First-principles data

Ti₂VFe (No. 123) by r²SCAN → Debye temperature from elastic constants 489.2 K
Cs₂NiH₄ (No. 139) by PBEsol → enthalpy of formation -0.21 eV/atom
Ga₃PAsSb (No. 6), cadmium at the gallium position (CdGa) (site 6 of 6), 1/12 substitution by SOGGA → substitution energy 0.81 eV
Ti₃AsN (No. 63), neutral arsenic vacancy (VAs), 30-atom host supercell by OFR2 → mean density of states in a window of roughly ±0.4 eV centred on EF 0.594 states/eV per atom